Simulation summary

compound; symmetry; method; remark; alloy formation enthalpy from the Pm parent compounds Zr4FeNiAs2 and Hf4FeNiAs2 [meV/atom]
Ni2Fe2Zr7HfAs4; Cm; HSE06; doubtful: it includes the strain energy of another functional's geometry; -3.655